monoclinic Pb2CoWO6 in C2/m, no. 12 was studied in r²SCAN+U, where its size of the spin moment per cobalt atom with spin-orbit interaction included equals 2.64 μB.
Within r²SCAN+U, Ra2UZrO6 in Fm-3m is found to have an electron band mass of 1.90 m_e.
RbCdRhCl$_6$ in P312, #149 was studied in r²SCAN+rVV10, where its energy above the convex hull equals 37 meV atom⁻¹, its E$_{coh}$ equals 3.16 eV atom⁻¹ and its theoretical density equals 3.28 g/cc.
Zn$_2$Ga$_2$Al$_3$ in C2/m, #12 was studied in r²SCAN, where its Ga NQCC (absolute value) equals 12.4 MHz and its highest NQR transition frequency for Ga equals 6.22 MHz.
CoRu$_5$Al$_6$ in Immm, #71 was studied in r²SCAN, where its mean net atomic charge of Co from Bader analysis equals -1.12 e, its mean net atomic charge of Ru from Bader analysis equals -2.23 e and its mean net atomic charge of Al from Bader analysis equals 2.05 e.
RbMgScTe$_3$ in P2$_1$/m, #11 was studied in r²SCAN+rVV10, where its Mg NQCC (absolute value) equals 3.33 MHz, its highest NQR transition frequency for Mg equals 0.946 MHz, its zz component of the Sc electric-field-gradient tensor in its principal axis system equals 1.19 ×10²¹ V/m², its EFG asymmetry (Sc) equals 0.22, its Sc NQCC (absolute value) equals 6.36 MHz and its highest NQR transition frequency for Sc equals 1.36 MHz.
Within r²SCAN, NaAlH$_4$ (sodium aluminium hydride) in I4$_1$/a, #88 is found to have a mean net atomic charge of Na from Bader analysis of 0.87 e, a mean net atomic charge of Al from Bader analysis of 2.30 e and a mean net atomic charge of H from Bader analysis of -0.79 e.
Within r²SCAN, Hf2ZrZn9 in R-3m is found to have a magnetic moment on the hafnium atom of 0.32 μB and a magnetic moment on the zirconium atom of 0.25 μB.
Bi$_3$InTe$_4$ in Pm, #6 was studied in r²SCAN+rVV10, where its density of electronic states at ε$_F$ equals 0.15 per eV per atom.
KLiMoO$_4$ (potassium lithium molybdate) in Cc, #9 was studied in r²SCAN, where its electron band mass equals 10.00 m_e.
Within r²SCAN+rVV10, triclinic C12H12BrIO2 in P-1 is found to have a C–H nearest-neighbor distance of 1.08 Å, a C–O nearest-neighbor distance of 1.22 Å, a shortest C–C distance of 1.39 Å, a C–Br nearest-neighbor distance of 1.90 Å and a C–I nearest-neighbor distance of 2.13 Å.
YbBi$_2$S$_4$ in Pnma, #62 was studied in r²SCAN, where its Bi–S nearest-neighbor distance equals 2.62 Å and its Yb–S nearest-neighbor distance equals 2.87 Å.
Within r²SCAN, Sc$_3$ZrP$_4$ in Cmmm, #65 is found to have a cell volume per atom of 19 Å³ per atom.
MgAg$_6$In in P4/mmm, #123 was studied in r²SCAN, where its N_4d(E$_F$) of Ag in states/(eV·Ag atom) equals 0.039, its N_5s(E$_F$) of In in states/(eV·In atom) equals 0.088 and its N_5p(E$_F$) of In in states/(eV·In atom) equals 0.52.
Bi13O20 in I23 was studied in r²SCAN, where its bulk modulus equals 57 GPa.
Y2CuSi3 in Fmmm was studied in r²SCAN, where its plasma frequency equals 3.06 eV, its root-mean-square Fermi velocity equals 5.00 ×10⁵ m/s, its bulk resistivity × electron mean free path equals 28.3 ×10⁻¹⁶ Ω m², its lowest plasma frequency ω$_p$ equals 2.95 eV, its largest principal plasma frequency equals 3.24 eV and its resistivity scaling figure of merit ρλ for the best axis equals 25.6 ×10⁻¹⁶ Ω m².